TiRuNiSi2 [I-4m2] | GGA-PBE | ρλ figure of merit for c-axis transport: 8.187 10⁻¹⁶ Ω m²
hexagonal LiMg$_{7}$ [P-6m2, hexagonal], +0.5% (0001) biaxial strain | AM05 | DOS near E$_{F}$ (about ±0.2 eV): 0.384 states/eV per atom | strain energy per atom: 0.268 meV/atom | mean in-plane stress (negative in compression): 0.427 GPa
In [R-3m] | GGA-PBE (remark: doubtful: the k-mesh, or the interpolation on it, may be too coarse) | DOS near E$_{F}$ (about ±0.2 eV): 0.494 states/eV per atom | average electron speed at the Fermi level: 11.52 10⁵ m/s
rhombohedral Bi2Se3 [R-3m] | PBE+D3(BJ) | stiffness matrix element C33: 46.04 GPa | stiffness matrix element C44: 28.68 GPa | Voigt-Reuss-Hill Poisson ratio ν$_{VRH}$: 0.245